crystal, symmetry, case, method, remark, result
gas-phase dissociative electron attachment e⁻ + Fe(CO)3(NCMe) → Fe(CO)2(NCMe)⁻ + CO, -, NCMe: acetonitrile, r2SCAN-D4//ωB97X-D3(BJ), not checked against measurements, "E_th (thermochemical, 0 K) -0.25 eV"
trimolybdenum silicide, Pm-3n, "Mn diffusion via vacancies, replacing molybdenum, with a molybdenum-site vacancy as its partner", RPBE on r2SCAN geometries, not checked against measurements, solute–vacancy binding enthalpy at 0 K (positive when the pair is bound) 0.00 eV
(100)-oriented HfF4 surface, -, "ligand transfer F* + TiCl4 → Cl* + TiFCl3, which hands Cl to a top Hf atom (originally bonded to 6 F; already with 1 Cl in place of as many F), simulation cell with a 1.52 nm² cross-section parallel to the surface", rev-vdW-DF2//r2SCAN+rVV10, r2SCAN+rVV10 missed its lab check on barriers; a lower path may exist; a more strongly bound state lies off this path; the barrier may be largely the molecule's release from another site, "overall energy barrier, desorption included (largest energy rise from any state to any later state) 1.01 eV"
amorphous oxide of Ga and Zn in the atomic ratio 1:1, -, "H atom (neighbours Zn at 1.62 Å (which has 3 O), Ga at 1.70 Å (3 O); nearest O at 2.49 and 2.58 Å; H at 2.08 Å) at an O vacancy holding two H (charge 0; as two H on metals; the missing O was bonded to 2 Ga and 1 Zn; nearest metals Ga at 1.7 Å, Ga at 2.0 Å, Zn at 2.4 Å, Zn at 3.0 Å and Zn at 3.3 Å)", LAK on r2SCAN geometries, "such values missed their lab check, which had only other elements; a learned potential made the glass", C_Q (e²qQ/h) of ²H 0.090 MHz; η (EFG) 0.21
gas-phase dissociation LaEt2(NH2)⁻ → LaEt2 + NH2⁻, -, -, ωB97M-V//ωB97X-D3(BJ), not checked against measurements, ΔE of dissociation at 0 K 3.69 eV
reaction Ni(acac)2* → Ni(acac)* + acac* on Al/Ni-terminated NiAl(110) precovered with 4.9 C2H5 per nm², -, "1.64 nm² cell, acac: acetylacetonate", RPBE//rev-vdW-DF2, "the layer rearranges into a higher form than its reference, and a lower one may exist; getting through the layer probably has a higher barrier; DFT didn't follow the whole path; it binds differently on the clean surface; the clean surface's value is doubtful", difference in gas-referenced transition-state energy between the covered and clean surfaces (covered − clean) 2.47 eV
"ZrO2(-111) (monoclinic, hydroxylated, bridging OH at 4.5 nm⁻²)", -, "C atom (bonded to 2 H, O and C) of intact adsorbed SiMe3(OEt), θ = 0.75 nm⁻²", HSE06 ΔSCF on r2SCAN+rVV10 geometries, not checked against measurements; a bond of the surface opens, "core-level C 1s binding-energy shift (relative to C bonded to 2 H, O and C in gaseous SiMe3(OEt)) -0.18 eV"
2H-WS2, P63/mmc, "Cl on S's site next to interstitial H, 2H polytype, at the measured lattice, charge 0, Cs symmetry, local vibrational mode: the 6th highest of 6, mostly of atoms other than the defect's H, in a phonon gap", r2SCAN meta-GGA, "its lab check passed, but had no case like this", "harmonic LVM isotope shift, ³⁷Cl substituted for ³⁵Cl at one Cl 1.85 Å from the defect's H -5.0 1/cm"
"hydroxylated monoclinic HfO2(-111), with 2.3 terminal OH and 2.3 bridging OH per nm²", -, "Cl atom (bonded to Hf of the surface; accepting an H bond from O) of reacted SiMeCl3 (split into CH3Cl2Si (on Hf and O) and Cl (on Hf)), coverage 0.76 per nm²", r2SCAN ΔSCF on r2SCAN+rVV10 geometries, not checked against measurements; other products may be lower, core-level Cl 2p3/2 binding-energy shift (relative to Cl bonded to Si in gaseous SiMeCl3) -3.40 eV; initial-state part of the Cl 2p3/2 shift (relative to Cl bonded to Si in gaseous SiMeCl3) -1.91 eV; final-state (screening) part of the Cl 2p3/2 shift (relative to Cl bonded to Si in gaseous SiMeCl3) -1.49 eV
vanadium carbide, Fm-3m, "under uniaxial tension along [100], all other stress components relaxed", r2SCAN meta-GGA, past the first instability in r2SCAN, d(V–C) of the most stretched bond at tensile strain ε = 5% 2.176 angstrom; d(V–C) of the most stretched bond at tensile strain ε = 7.5% 2.228 angstrom; d(V–C) of the most stretched bond at tensile strain ε = 10% 2.280 angstrom; d(V–C) of the most stretched bond at tensile strain ε = 12.5% 2.331 angstrom; d(V–C) of the most stretched bond at tensile strain ε = 15% 2.383 angstrom; d(V–C) of the most stretched bond at tensile strain ε = 17.5% 2.435 angstrom
Au_4/1T-SnS2 (monolayer), -, not reacted with the substrate, HSE06+D3(BJ)//r2SCAN+rVV10, the same calculation in r2SCAN+rVV10 missed its lab check, "heaped or upright form energy, taken relative to the flat-lying form -0.83 eV"
aqueous cleavage of the Sn-O bond of Sn(OH)3-OSn(OH)2CH3 (a cluster model of a tin-oxo resist) by H2O2 (keeping its O-O bond), -, "microsolvated by 3 extra waters, 1 mol/L etchant, metal binds the entering ligand first", ωB97M-V/SMD//B3LYP-D4, "this method missed its lab check; includes the metal's uptake of water; the metal may hold too few waters; forms with a further bridge, which can be much lower, were left out", "electronic energy of the entrance-channel complex relative to the separated-reactant asymptote -133.0 kJ/mol; TS1 electronic energy relative to the free reactants (Sn-O bond forms) -103.3 kJ/mol; TS2 electronic energy (H transfer, vs. free reactants) -107.5 kJ/mol; relative electronic energy of intermediate 2 with the bond uncleaved and a new ligand other than water at the metal center (separated reactants = 0) -123.4 kJ/mol"